Computed values

Rb$_2$SrZn$_3$F$_{12}$ [R$\bar{3}$m] / r2SCAN / 4p-projected electron count per Rb site in the occupied bands: 6.0 / mean energy of the filled rubidium 4p states measured from the Fermi level: -7.56 eV / 3d-projected electron count per Zn site in the occupied bands: 9.7 / mean energy of the filled zinc 3d states measured from the Fermi level: -4.38 eV / 2p-projected electron count per F site in the occupied bands: 5.7 / mean energy of the filled fluorine 2p states measured from the Fermi level: -2.23 eV
ScFeAl [Imma] / r2SCAN / magnetic polarization J: 0.39 T / electron spin polarisation at ε$_F$: -31 %